DFT results

Calculations on ordered Zr2FePtSb0.5As1.5 [C2, monoclinic] with HSE06 yield a ΔH_mix relative to Zr2FePtSb2 (I-42d) and Zr2FePtAs2 (I-42d) of 17.67 meV/atom.

Calculations on Zr4Fe2Pt2Sb3As [C2] with MS0 (remark: doubtful: it includes the strain energy of another functional's geometry) yield a ΔH_mix relative to Zr2FePtSb2 (I-42d) and Zr2FePtAs2 (I-42d) of 15.11 meV/atom.